Calculated properties

[MACE-MPA-0+D3(BJ) (machine-learned potential)] Ag2AlO4Sc (P-6m2): incompressibility = 145 GPa